## LiIS3 [P6_3]
DFT-PBEsol results
lowest ω_opt(Γ) (< 0 if imaginary): 19.74 cm⁻¹
average high-frequency dielectric constant: 5.172
polarization-averaged long-wavelength refractive index: 2.274